- c-silicon, substitutional Ga atom adjacent to a substitutional Ga atom, charge -1, spin 1/2, about D3d symmetry, nucleus: Si with 4 Si at 2.36 Å, 4.39 Å from the atom with the most spin, mean of 6 alike: r2SCAN on HSE06 geometries (remark: the isotropic part lacks core polarization) ²⁹Si isotropic hf coupling (Axx + Ayy + Azz)/3 1.81 MHz, A_dip(²⁹Si) (A∥ = A_iso + 2A_dip) -0.26 MHz